Compound  Case  Method  Remark  Result
polar o-phase (Pca21) HfO2 (001) film with 6 layers of metal ions and vacuum on both sides  bulk P ∥ c, 1×2 cell, 1 × [OH⁻(ads) on the +P face, H⁺(ads) on the −P face] per 52 Å² cell  r2SCAN+rVV10  not checked against measurements; includes the effect of the field from its faces' net charge; rough, as the bare film leaves this phase  ΔE_rxn per pair of charges added to the faces (clean-slab reference, H2O consumed, exothermic if negative) 0.099 eV
freestanding (001)-oriented nonpolar Pbcn ZrO2 thin film with a thickness of 6 cation layers  Miller indices referred to a 5.0 × 5.6 × 5.2 Å cell, 2 H2O adsorbed per 28 Å² surface cell on each side  LDA on r2SCAN+rVV10 geometries  the same calculation in r2SCAN+rVV10 missed its lab check; the Pbcn crystal isn't quite a minimum; it may have no barrier to the lower form; rough, as the bare film leaves this phase; only metastable  average adsorption energy E_ads per H2O molecule, referenced to the clean slab (negative if favourable) -1.841 eV